Simulation summary

fluorite CaF2, H_i–Na_Ca center, charge 0, atom: Na with 1 H at 2.18 Å and 8 F at 2.20 to 2.55 Å, part of the defect by r2SCAN ΔSCF (remark: such values missed their lab check, which had only other elements) -> Na 1s BE shift referenced to the sodium-on-calcium defect with charge -1 0.70 eV, Na 1s BE shift due to initial-state effects, relative to the Na-on-Ca defect at q = -1 0.79 eV, final-state relaxation contribution to the Na 1s BE shift (reference: Na on the Ca sublattice at charge -1) -0.09 eV